Simulation summary

Within AM05, substitutional Al on the Ge site in Sc2GeTe4 (C2/m, No. 12) (1 out of 5) (remark: doubtful: it includes the strain energy of another functional's geometry) is found to have an energy of substitution of -0.2 eV.
Substitutional Au on the Pd site (next to 7 Mg, 6 Pd and 1 Sn) in Mg5Pd6Sn (P2/m, No. 10) (1 out of 12) was studied in MS-B86bl (remark: doubtful: it includes the strain energy of another functional's geometry), where its energy of substitution equals 0.3 eV.